At the r2SCAN+rVV10 level, NaScCl4 (space group Pbcn) shows a mean Bader charge (Na) of 0.89 e, a mean Bader charge (Sc) of 2.02 e and a mean Bader charge (Cl) of -0.73 e.
According to r2SCAN+rVV10, Ba2CeAg2Se5 (space group No. 12) has a mean Bader charge (Ag) of 0.23 e, a mean Bader charge (Ba) of 1.46 e, a mean Bader charge (Ce) of 1.83 e and a mean Bader charge (Se) of -1.04 e.
According to DFT-r2SCAN, NaPdH3 (space group No. 221) has a mean Bader charge (Na) of 0.85 e, a mean Bader charge (Pd) of -0.03 e and a mean Bader charge (H) of -0.27 e.
At the DFT-r2SCAN level, Mg2NbPt3 (space group P4/mmm) shows a mean Bader charge (Mg) of 1.61 e, a mean Bader charge (Nb) of 1.24 e and a mean Bader charge (Pt) of -1.49 e.
At the r2SCAN+rVV10 level, P4O7 (space group No. 14) shows a mean Bader charge (P) of 2.73 e and a mean Bader charge (O) of -1.56 e.
At the DFT-r2SCAN level, Li2MgNpS4 (space group No. 10) shows a mean Bader charge (Li) of 0.91 e, a mean Bader charge (Mg) of 1.71 e, a mean Bader charge (Np) of 2.03 e and a mean Bader charge (S) of -1.39 e.
According to DFT-r2SCAN, K3Li2F6 (space group No. 69) has a mean Bader charge (K) of 0.88 e, a mean Bader charge (Li) of 0.91 e and a mean Bader charge (F) of -0.75 e.
According to DFT-r2SCAN, ordered Hf0.25Zr0.75O2 (space group No. 1) has a mean Bader charge (Hf) of 2.74 e, a mean Bader charge (Zr) of 2.69 e and a mean Bader charge (O) of -1.35 e.
According to DFT-r2SCAN, CaCu8Zn4 (space group No. 139) has a mean Bader charge (Ca) of 1.40 e, a mean Bader charge (Cu) of -0.18 e and a mean Bader charge (Zn) of 0.00 e.
According to r2SCAN+rVV10, K3Cd2Cl7 (space group No. 139) has a mean Bader charge (K) of 0.89 e, a mean Bader charge (Cd) of 1.22 e and a mean Bader charge (Cl) of -0.73 e.
At the r2SCAN+rVV10 level, C18H3BF12 (space group No. 41) shows a mean Bader charge (C) of 0.31 e, a mean Bader charge (H) of 0.15 e, a mean Bader charge (B) of 2.07 e and a mean Bader charge (F) of -0.68 e.
According to r2SCAN+rVV10, C16H8Cl2N2O2S2 (space group No. 2) has a mean Bader charge (C) of 0.22 e, a mean Bader charge (H) of 0.20 e, a mean Bader charge (O) of -1.22 e, a mean Bader charge (N) of -1.37 e, a mean Bader charge (S) of 0.32 e and a mean Bader charge (Cl) of -0.26 e.
At the r2SCAN+rVV10 level, Ag2IF (space group No. 64) shows a mean Bader charge (Ag) of 0.53 e, a mean Bader charge (I) of -0.29 e and a mean Bader charge (F) of -0.76 e.
At the DFT-r2SCAN level, SrMg2ZnF8 (space group No. 65) shows a mean Bader charge (Sr) of 1.71 e, a mean Bader charge (Mg) of 1.80 e, a mean Bader charge (Zn) of 1.53 e and a mean Bader charge (F) of -0.85 e.
At the r2SCAN+rVV10 level, K2Mg2Se2S (space group No. 12) shows a mean Bader charge (K) of 0.82 e, a mean Bader charge (Mg) of 1.65 e, a mean Bader charge (Se) of -1.65 e and a mean Bader charge (S) of -1.63 e.
At the DFT-r2SCAN level, Pd14CuTe (space group No. 38) shows a mean Bader charge (Pd) of -0.05 e, a mean Bader charge (Cu) of 0.30 e and a mean Bader charge (Te) of 0.45 e.